- amorphous SiO₂ surface bearing 4.1 Si-CH₃ groups per square nanometer, etch step (*O)2Si(CH3)2 + HF(g) + NH3(g) → (*O)2SiF(CH3) + CH4(g) + NH3(g) (HF replacing CH3, with NH3 as the proton's relay), site: Si, initial bonds: O 1.64 Å, O 1.65 Å, C 1.84 Å, C 1.85 Å, bond broken: 1.84 Å, cell area: 1.45 nm²: rev-vdW-DF2//r²SCAN+rVV10 (remark: not checked against measurements; one patch of a glass that a learned potential made; one site of one small amorphous model) simultaneous adsorption energy of both reactant molecules (below zero when bound) -1.08 eV, reaction energy from separated reactants to separated products at the most favorable site found -2.22 eV